DFT results

HCN adsorbed on the N termination of epsilon-TaN(10-11) by RPBE//rev-vdW-DF2 (remark: the same calculation in rev-vdW-DF2 missed its lab check on binding energies) → adsorption free energy in the harmonic approximation at 200 °C and 10 Pa -1.17 eV, adsorption free energy in the harmonic approximation at 300 °C and 10 Pa -0.91 eV, adsorption free energy in the harmonic approximation at 400 °C and 10 Pa -0.65 eV
CH3C(CH3)C(CH3)CH3(ads) on Ru(0001) by rev-vdW-DF2 (remark: this method missed its lab check on binding energies) → adsorption free energy in the harmonic approximation at 200 °C and 10 Pa 0.17 eV, adsorption free energy in the harmonic approximation at 300 °C and 10 Pa 0.46 eV, adsorption free energy in the harmonic approximation at 400 °C and 10 Pa 0.75 eV
Si-terminated hexagonal MoSi2(10-11) with adsorbed C2H6 by optB88-vdW//rev-vdW-DF2 (remark: the same calculation in rev-vdW-DF2 missed its lab check on binding energies) → adsorption free energy in the harmonic approximation at 200 °C and 10 Pa 0.64 eV, adsorption free energy in the harmonic approximation at 300 °C and 10 Pa 0.82 eV, adsorption free energy in the harmonic approximation at 400 °C and 10 Pa 1.00 eV
CH3I adsorbed on Mo(111) by r2SCAN+rVV10//rev-vdW-DF2 (remark: the same calculation in rev-vdW-DF2 missed its lab check on binding energies) → adsorption free energy in the harmonic approximation at 200 °C and 10 Pa -0.24 eV, adsorption free energy in the harmonic approximation at 300 °C and 10 Pa -0.02 eV, adsorption free energy in the harmonic approximation at 400 °C and 10 Pa 0.19 eV
C2H4(ads) on Ir(211) by optB88-vdW//rev-vdW-DF2 (remark: the same calculation in rev-vdW-DF2 missed its lab check on binding energies) → adsorption free energy in the harmonic approximation at 200 °C and 10 Pa -0.73 eV, adsorption free energy in the harmonic approximation at 300 °C and 10 Pa -0.49 eV, adsorption free energy in the harmonic approximation at 400 °C and 10 Pa -0.24 eV
IrF4/IrSi(011), Si-terminated, axes b < a < c by r2SCAN+rVV10//rev-vdW-DF2 (remark: the same calculation in rev-vdW-DF2 missed its lab check on binding energies; some starts fell apart, so it may be short-lived) → adsorption free energy in the harmonic approximation at 200 °C and 10 Pa -3.61 eV, adsorption free energy in the harmonic approximation at 300 °C and 10 Pa -3.34 eV, adsorption free energy in the harmonic approximation at 400 °C and 10 Pa -3.07 eV
SiCl3N(CH3)2 on Si-terminated tetragonal WSi2(112) by rev-vdW-DF2 (remark: this method missed its lab check on binding energies) → adsorption free energy in the harmonic approximation at 200 °C and 10 Pa 0.49 eV, adsorption free energy in the harmonic approximation at 300 °C and 10 Pa 0.78 eV, adsorption free energy in the harmonic approximation at 400 °C and 10 Pa 1.07 eV
AlH2(2,4-pentanedionate) on NiAl(110) with Al/Ni termination, acac: acetylacetonate by optB88-vdW//rev-vdW-DF2 (remark: the same calculation in rev-vdW-DF2 missed its lab check on binding energies) → adsorption free energy in the harmonic approximation at 200 °C and 10 Pa -0.46 eV, adsorption free energy in the harmonic approximation at 300 °C and 10 Pa -0.18 eV, adsorption free energy in the harmonic approximation at 400 °C and 10 Pa 0.09 eV
SiH3I/PtSi(011), Si-terminated, axes b < a < c by r2SCAN+rVV10//rev-vdW-DF2 (remark: the same calculation in rev-vdW-DF2 missed its lab check on binding energies) → adsorption free energy in the harmonic approximation at 200 °C and 10 Pa 0.60 eV, adsorption free energy in the harmonic approximation at 300 °C and 10 Pa 0.83 eV, adsorption free energy in the harmonic approximation at 400 °C and 10 Pa 1.05 eV
SiH3I on Si-terminated NbSi2(10-12) by optB88-vdW//rev-vdW-DF2 (remark: the same calculation in rev-vdW-DF2 missed its lab check on binding energies; some starts fell apart, so it may be short-lived) → adsorption free energy in the harmonic approximation at 200 °C and 10 Pa 0.63 eV, adsorption free energy in the harmonic approximation at 300 °C and 10 Pa 0.86 eV, adsorption free energy in the harmonic approximation at 400 °C and 10 Pa 1.09 eV
AlH2I adsorbed on Al-terminated Al3Ta(110) by rev-vdW-DF2 (remark: this method missed its lab check on binding energies) → adsorption free energy in the harmonic approximation at 200 °C and 10 Pa -0.91 eV, adsorption free energy in the harmonic approximation at 300 °C and 10 Pa -0.64 eV, adsorption free energy in the harmonic approximation at 400 °C and 10 Pa -0.37 eV
CH3NCNCH3 on Si-terminated CoSi2(111) by rev-vdW-DF2 (remark: this method missed its lab check on binding energies) → adsorption free energy in the harmonic approximation at 200 °C and 10 Pa -0.98 eV, adsorption free energy in the harmonic approximation at 300 °C and 10 Pa -0.68 eV, adsorption free energy in the harmonic approximation at 400 °C and 10 Pa -0.39 eV
SiH2I2 on Si-terminated C54-TiSi2(111) by optB88-vdW//rev-vdW-DF2 (remark: the same calculation in rev-vdW-DF2 missed its lab check on binding energies; a pose with a barely broken bond is lower; some starts fell apart, so it may be short-lived) → adsorption free energy in the harmonic approximation at 200 °C and 10 Pa 0.70 eV, adsorption free energy in the harmonic approximation at 300 °C and 10 Pa 0.96 eV, adsorption free energy in the harmonic approximation at 400 °C and 10 Pa 1.21 eV
HCl* on Co/Si-terminated CoSi(100) by optB88-vdW//rev-vdW-DF2 (remark: the same calculation in rev-vdW-DF2 missed its lab check on binding energies) → adsorption free energy in the harmonic approximation at 200 °C and 10 Pa 0.55 eV, adsorption free energy in the harmonic approximation at 300 °C and 10 Pa 0.76 eV, adsorption free energy in the harmonic approximation at 400 °C and 10 Pa 0.96 eV
RuCl4 adsorption on Ru/Si-terminated CsCl-type RuSi(110) by RPBE//rev-vdW-DF2 (remark: the same calculation in rev-vdW-DF2 missed its lab check on binding energies) → adsorption free energy in the harmonic approximation at 200 °C and 10 Pa -0.90 eV, adsorption free energy in the harmonic approximation at 300 °C and 10 Pa -0.61 eV, adsorption free energy in the harmonic approximation at 400 °C and 10 Pa -0.33 eV
Rh(Me-amd)(CO)2 adsorbed on Si-terminated MnP-type RhSi(011) (axes b < a < c), Me-amd: N,N'-dimethylacetamidinate by r2SCAN+rVV10//rev-vdW-DF2 (remark: the same calculation in rev-vdW-DF2 missed its lab check on binding energies; some starts fell apart, so it may be short-lived) → adsorption free energy in the harmonic approximation at 200 °C and 10 Pa -2.40 eV, adsorption free energy in the harmonic approximation at 300 °C and 10 Pa -2.08 eV, adsorption free energy in the harmonic approximation at 400 °C and 10 Pa -1.76 eV
C2H2* on Ni/Si-terminated NiSi(111) by RPBE//rev-vdW-DF2 (remark: the same calculation in rev-vdW-DF2 missed its lab check on binding energies) → adsorption free energy in the harmonic approximation at 200 °C and 10 Pa -0.93 eV, adsorption free energy in the harmonic approximation at 300 °C and 10 Pa -0.67 eV, adsorption free energy in the harmonic approximation at 400 °C and 10 Pa -0.40 eV
NH3 on Si-terminated NiSi2(111) by RPBE//rev-vdW-DF2 (remark: the same calculation in rev-vdW-DF2 missed its lab check on binding energies) → adsorption free energy in the harmonic approximation at 200 °C and 10 Pa 0.75 eV, adsorption free energy in the harmonic approximation at 300 °C and 10 Pa 0.97 eV, adsorption free energy in the harmonic approximation at 400 °C and 10 Pa 1.18 eV
BH2Cl adsorbed on Ni(111) by RPBE//rev-vdW-DF2 (remark: the same calculation in rev-vdW-DF2 missed its lab check on binding energies) → adsorption free energy in the harmonic approximation at 200 °C and 10 Pa 0.20 eV, adsorption free energy in the harmonic approximation at 300 °C and 10 Pa 0.46 eV, adsorption free energy in the harmonic approximation at 400 °C and 10 Pa 0.72 eV
ScI3* on ScSi(010) (Sc/Si termination, cell with c < a < b) by optB88-vdW//rev-vdW-DF2 (remark: the same calculation in rev-vdW-DF2 missed its lab check on binding energies) → adsorption free energy in the harmonic approximation at 200 °C and 10 Pa -2.92 eV, adsorption free energy in the harmonic approximation at 300 °C and 10 Pa -2.64 eV, adsorption free energy in the harmonic approximation at 400 °C and 10 Pa -2.36 eV
TiCl4 adsorbed on Al-terminated Al3Ti(110) by r2SCAN+rVV10//rev-vdW-DF2 (remark: the same calculation in rev-vdW-DF2 missed its lab check on binding energies) → adsorption free energy in the harmonic approximation at 200 °C and 10 Pa -1.12 eV, adsorption free energy in the harmonic approximation at 300 °C and 10 Pa -0.85 eV, adsorption free energy in the harmonic approximation at 400 °C and 10 Pa -0.59 eV
SiF3CH3 adsorbed on Si-terminated TaSi2(10-12) by r2SCAN+rVV10//rev-vdW-DF2 (remark: the same calculation in rev-vdW-DF2 missed its lab check on binding energies) → adsorption free energy in the harmonic approximation at 200 °C and 10 Pa 0.79 eV, adsorption free energy in the harmonic approximation at 300 °C and 10 Pa 1.01 eV, adsorption free energy in the harmonic approximation at 400 °C and 10 Pa 1.23 eV
C2H6* on Al/Co-terminated CoAl(110) by rev-vdW-DF2 (remark: this method missed its lab check on binding energies) → adsorption free energy in the harmonic approximation at 200 °C and 10 Pa 0.72 eV, adsorption free energy in the harmonic approximation at 300 °C and 10 Pa 0.91 eV, adsorption free energy in the harmonic approximation at 400 °C and 10 Pa 1.09 eV
cyclic CH2CH2CH2CHCH adsorbed on the Rh(211) surface by RPBE//rev-vdW-DF2 (remark: the same calculation in rev-vdW-DF2 missed its lab check on binding energies) → adsorption free energy in the harmonic approximation at 200 °C and 10 Pa 0.58 eV, adsorption free energy in the harmonic approximation at 300 °C and 10 Pa 0.85 eV, adsorption free energy in the harmonic approximation at 400 °C and 10 Pa 1.11 eV